| Compound | Symmetry | Method | Heat of formation [eV/atom] |
|---|---|---|---|
| monoclinic Ag2InTi | P2/m | r²SCAN | 0.0 |